Simulation summary

Within r2SCAN meta-GGA, monoclinic Pb3 S1 Se1 Sn1 Te2 (Cm, No. 8) (1/1 SL) is found to have a mean distance from Se to its 6 nearest neighbours of 3.122 Å and a mean distance from S to its 6 nearest neighbours of 3.065 Å. Within r2SCAN meta-GGA, Nb2SeS (Pmm2) (3 + 3 superlattice) is found to have a mean distance from Se to its 6 nearest neighbours of 2.627 Å. Within HSE06 hybrid DFT, triclinic Ba1 S1 Se1 Sr2 Te1 (P1, No. 1) (2/2 SL) is found to have a mean distance from Se to its 6 nearest neighbours of 3.230 Å.